First-principles data

Task: estimate the PBEsol on rescaled r²SCAN geometries result for the defect pair of platinum and off-center nitrogen, each replacing one nickel atom, in NiSi (#62) (structure type: MnP, supercell size: 96 sites) (remark: not checked against measurements; may include binding to the vacancy beside N).
Answer: binding energy (of the most stable configuration found, positive if they attract) 0.324 eV

Q: What does HSE06 band edges on the r²SCAN+rVV10 line-up give for a wurtzite-phase Al0.86B0.14N (0001) layer between two grounded N-terminated NbN (111) contacts (thickness: 8 cation planes, alloy ordering: zigzag chains of the minority cation, electrodes: B1 NbN strained to the film, domain state: single) (remark: this method missed its lab check; an electrode reconstructed; an interface reacted)?
A: The electron barrier (interface that the polarization points away from) is 3.57 eV, the electron barrier (interface that the polarization points toward) is 2.62 eV, the hole barrier (interface that the polarization points away from) is 1.87 eV and the hole barrier (interface that the polarization points toward) is 2.82 eV.

Task: estimate the PBEsol on HSE06 geometries result for Si on C's site (charge +2; 0.3 Å into the 4H-SiC from the interface; nearest its centre are Si at 0.0 Å, O at 1.6 Å and C at 1.7 Å) in a stack of SiO2-covered 4H-SiC(11-20) (remark: atoms' shifts narrowly missed their lab check; one small model of the interface; includes a wider rearrangement of the stack; atoms move off their sites).
Answer: initial-state O 1s binding-energy shift caused by the defect (one atom 1.6 Å from the defect's centre) 0.75 eV, initial-state C 1s binding-energy shift caused by the defect (one atom 1.7 Å from the defect's centre) -2.06 eV, initial-state O 1s binding-energy shift caused by the defect (one atom 1.8 Å from the defect's centre) 2.01 eV, initial-state C 1s binding-energy shift caused by the defect (one atom 1.9 Å from the defect's centre) 0.40 eV, initial-state Si 2p binding-energy shift caused by the defect (one atom 2.6 Å from the defect's centre) 1.41 eV and initial-state Si 2p binding-energy shift caused by the defect (one atom 2.8 Å from the defect's centre) 0.89 eV

Q: What does B3LYP-D4/C-PCM give for the aqueous cleavage of the Si-N bond of SiCl(OH)2-NHSiH3 (a cluster model of nitride with leftover Cl) by HF with H3PO4 (3 further explicit waters, etchant at 1 mol/L, its parts already together, associative path) (remark: this method missed its lab check; ωB97M-V's Si-N barriers are far below those from measured etch rates)?
A: The Gibbs energy rise at 25 °C (between the two points that set ωB97M-V's barrier) is 47.0 kJ/mol.

Task: estimate the r2SCAN result for Si at the Σ7 (111) twist grain boundary of fcc Cu (Cu-site substitution, solute areal density 2.58 nm⁻²) (remark: the solute changed the boundary's structure).
Answer: shortest Si-Cu distance 2.46 Å, Bader charge of the Si solute 0.07 e and expansion normal to the boundary, relative to the clean one -0.01 Å

Task: estimate the G0W0@ωB97X-D3(BJ)//ωB97X-D3(BJ) result for gaseous Ga(iPr)3 (name: triisopropylgallium) (remark: not checked against measurements).
Answer: binding energy of occupied level 2 (counted from the highest, with levels of like energy grouped) 11.9 eV, binding energy of occupied level 3 (counted from the highest, with levels of like energy grouped) 12.0 eV, binding energy of occupied level 4 (counted from the highest, with levels of like energy grouped) 13.5 eV, binding energy of occupied level 5 (counted from the highest, with levels of like energy grouped) 13.9 eV, binding energy of occupied level 6 (counted from the highest, with levels of like energy grouped) 14.6 eV and binding energy of occupied level 7 (counted from the highest, with levels of like energy grouped) 15.0 eV

Q: What does RPBE give for substitutional Al on Ta sites at the (11-21) twin boundary of WC-type TaN (1 solute atom per 0.66 nm²) (remark: not checked against measurements)?
A: The Rice-Wang change in the work of separation per solute atom (negative if embrittling) (solute at its most stable site on either fracture surface) is -2.23 eV.

Task: estimate the collision-limit rate theory on CCSD(T)//ωB97X-D3(BJ) result for the protolytic elimination of HCl from Ti(NH2)3Cl + NH3 to form Ti(NH2)4 in the gas phase (remark: the same calculation in ωB97M-V missed its lab check on rates; no saddle was found, and the real rate may be far lower).
Answer: log10 of an upper bound on the rate constant in cm³ molecule⁻¹ s⁻¹ (100 °C, high-pressure limit) -23.1, log10 of an upper bound on the rate constant in cm³ molecule⁻¹ s⁻¹ (200 °C, high-pressure limit) -20.0, log10 of an upper bound on the rate constant in cm³ molecule⁻¹ s⁻¹ (300 °C, high-pressure limit) -18.0 and log10 of an upper bound on the rate constant in cm³ molecule⁻¹ s⁻¹ (400 °C, high-pressure limit) -16.6

Q: What does HSE06 give for interstitial oxygen close to the interface of m-HfO2(001) with amorphous SiO2 (6.3 Å into the monoclinic HfO2 from interface 1, bonded to 3 Hf + 1 O at charge +2, bonded to 3 Hf at charge -2) (remark: one site in one model; this method missed its lab check; includes rebonding)?
A: The mass-weighted displacement ΔQ between the charge states (+2/0) is 9.9 amu^½ Å.

Q: What does HSE06 ΔSCF on r²SCAN+rVV10 geometries give for an O atom (in C11H19O2Ti; bonded to H and Ti, and to Ti of the surface) of the adsorbed product of the step O-Ti(C5Me5)(OMe)2* + H2O → O-Ti(C5Me5)(OH)(OMe)* + MeOH (earlier: Ti(C5Me5)(OMe)3 binds at O-H and loses OMe as MeOH) on hydroxylated (001) face of anatase-phase TiO2 bearing 4.7 terminal OH groups per square nanometer (coverage 0.78 × 10¹⁴ cm⁻²) (remark: its lab check passed, but had no case like this; the real surface's full reconstruction is left out; the product may have lower forms)?
A: The core-level O 1s binding energy (from the vacuum level of the adsorbate-free surface, calibrated to one measured line) is 537.64 eV and the core-level O 1s binding-energy shift (relative to the substrate's own line) is 1.89 eV.

Task: estimate the rev-vdW-DF2 result for the saddle point for F migration into the Mo(100) surface (weakest-bound atom of a 10.1 atoms/nm² F adlayer (8 per supercell), between its preferred adsorption site and its preferred subsurface site in the top 2.15 Å, others still adsorbed) (remark: the saddle leads to a state with another adatom moved).
Answer: largest displacement of a host atom (in the cell, from all its F atoms together) 1.36 Å and strain energy of the host lattice (in the cell, from all its F atoms together) 2.87 eV

Task: estimate the transition-state theory with Eckart tunneling on PW6B95-D3(BJ)//ωB97X-D3(BJ) result for the gas-phase ligand exchange Rh(C2H4)2(acac) + Si2H6 → RhH(C2H4)2 + CH3C(O)CHC(CH3)OSiH2SiH3 (acac: acetylacetonate) (remark: not checked against measurements).
Answer: log10 of the rate constant in cm³ molecule⁻¹ s⁻¹ (100 °C, high-pressure limit) -25.9, log10 of the rate constant in cm³ molecule⁻¹ s⁻¹ (200 °C, high-pressure limit) -23.5, log10 of the rate constant in cm³ molecule⁻¹ s⁻¹ (300 °C, high-pressure limit) -22.0 and log10 of the rate constant in cm³ molecule⁻¹ s⁻¹ (400 °C, high-pressure limit) -20.9

Task: estimate the PBEsol on r²SCAN geometries result for dissolved Na in MoC (P-6m2) (rich limits set by the pure elements or spontaneous vacancies, ignoring other compounds) (remark: not checked against measurements).
Answer: equilibrium activation energy of diffusion as an interstitial, from its most stable site (Mo-rich) 5.25 eV and equilibrium activation energy of diffusion as an interstitial, from its most stable site (C-rich) 5.70 eV

Task: estimate the HSE06 result for a Pd substitutional on Be (PdBe) in wurtzite BeO (remark: this charge state isn't settled).
Answer: distance from the Pd atom to its nearest neighbour, O (charge -1) 2.04 Å, displacement of the Pd atom from the lattice site (charge -1) 0.06 Å, distance from the Pd atom to its nearest neighbour, O (charge -2) 2.07 Å, displacement of the Pd atom from the lattice site (charge -2) 0.17 Å, distance from the Pd atom to its nearest neighbour, Be (charge -4) 2.16 Å and displacement of the Pd atom from the lattice site (charge -4) 0.06 Å

Task: estimate the G0W0@ωB97X-D3(BJ)//ωB97X-D3(BJ) result for gaseous BHMe2 (name: dimethylborane).
Answer: binding energy of occupied level 1 (counted from the highest, with levels of like energy grouped) 11.7 eV, binding energy of occupied level 2 (counted from the highest, with levels of like energy grouped) 11.7 eV, binding energy of occupied level 3 (counted from the highest, with levels of like energy grouped) 13.9 eV, binding energy of occupied level 4 (counted from the highest, with levels of like energy grouped) 14.5 eV, binding energy of occupied level 5 (counted from the highest, with levels of like energy grouped) 14.9 eV and binding energy of occupied level 6 (counted from the highest, with levels of like energy grouped) 16.2 eV

Task: estimate the PBEsol ΔSCF on r²SCAN+rVV10 geometries result for a Cl atom (bonded to Mo; 4.0 Å above the adsorbate-free surface's top heavy atom) of intact adsorbed MoOCl4 on clean (-111) face of HfO2 in the monoclinic phase (coverage 0.76 × 10¹⁴ cm⁻²) (remark: not checked against measurements; less sure, as electrons probably drifted into a level that the hole pulls down).
Answer: core-level Cl 2p3/2 binding-energy shift (relative to Cl bonded to Mo in gaseous MoOCl4) -1.98 eV

Task: estimate the r2SCAN result for an O vacancy holding one H in amorphous In-Ge oxide (In:Ge = 5:1) (charge -1, with H bonded to In at 1.74 Å, and 2.74 Å from the nearest O) (remark: a learned potential made the glass; this method's wavenumbers just missed their lab check).
Answer: highest harmonic wavenumber of H 1700 cm-1 and Bader charge of H -0.37 e

Q: What does rev-vdW-DF2 give for the band of the skeletal bend at CH bonded to two C and Rh (mixed with the antisymmetric Rh-C stretch of CH bonded to two C and Rh; Rh-C stretch of CH bonded to two C and Rh; the 3rd highest in wavenumber of 3 such; one mode per cell) at the reacting site after the step RuCp2 → Ru(C5H5)* + C5H5* on pristine Rh(111) (cell area 1.0 nm²) (remark: such values missed their lab check in r2SCAN+rVV10; the product may have lower forms)?
A: The harmonic wavenumber is 390 cm-1.

Q: What does r2SCAN give for monoclinic (P21/c) Hf0.75Zr0.25O2 with Ge on 3.12% of the cation sites (stress-free, one quasi-random Hf23Zr8GeO64 cell)?
A: The mean static permittivity (at fixed strain) is 18.4, the lowest principal static permittivity (at fixed strain) is 15.4, the middle principal static permittivity (at fixed strain) is 18.9 and the highest principal static permittivity (at fixed strain) is 21.0.

Task: estimate the harmonic transition-state theory on optB88-vdW//rev-vdW-DF2 result for H2* → 2 H* on Si-terminated TaSi2(10-12) with 5.2 Cl atoms per nm² preadsorbed (surface cell area 1.53 nm²) (remark: the same calculation in rev-vdW-DF2 missed its lab check on clean surfaces' barriers).
Answer: log10 of the forward rate constant in s⁻¹ (200 °C) 7.2, log10 of the forward rate constant in s⁻¹ (300 °C) 7.6, log10 of the forward rate constant in s⁻¹ (400 °C) 7.9, log10 of the backward rate constant in s⁻¹ (300 °C, per site at unit coverages) 6.9 and log10 of the reaction probability per collision from the gas (300 °C, if the layer doesn't block it) -3.7

Task: estimate the transition-state theory on r²SCAN+rVV10 result for one CO2 molecule in B-doped silica glass with B/Si = 4/15 (simulated as Si30B8O72) (at one cell's bottleneck, in a ring of 9 Si, 1 B and 10 O atoms, centred 1.81 Å from the nearest atom of the undisturbed glass, closest contact C to O 2.49 Å) (remark: not checked against measurements; the glass is a bond-switching model; uncertain by an order of magnitude or more; a real film may be far more permeable).
Answer: log10 of the permeability in mol/(m s Pa) (that cell's, dilute gas, 200 °C) -21.5, log10 of the permeability in mol/(m s Pa) (that cell's, dilute gas, 400 °C) -19.6 and log10 of the permeability in mol/(m s Pa) (that cell's, dilute gas, 900 °C) -17.5

Task: estimate the r2SCAN result for a Fe substitutional on C (FeC) in CZr (#225).
Answer: Bader charge of Fe -0.75 e, magnetic moment of Fe 2.50 μB, relaxation volume 12.3 Å³ and shortest Fe-Zr distance 2.56 Å

Q: What does r²SCAN with semicore states give for an O atom (bonded to 1 In, 1 Ga and 2 Zn at 1.88 to 2.14 Å) in amorphous In-Ga-Zn-O (In:Ga:Zn = 1:3:6) (quenched, defect-free, sample ID 5) (remark: such values missed their lab check; a learned potential made the glass)?
A: The quadrupole coupling C_Q of ¹⁷O is -3.12 MHz.

Task: estimate the r²SCAN+rVV10 result for one Al adatom on monolayer WSe2 stretched biaxially by 1.5%.
Answer: distance to the nearest Se atom (at the easiest hop's saddle) 2.76 Å, height above the clean surface's outermost atom (at the easiest hop's saddle) 2.17 Å, Bader charge (at the easiest hop's saddle) 0.62 e and magnitude of its Hirshfeld spin moment (at the easiest hop's saddle) 0.29 μB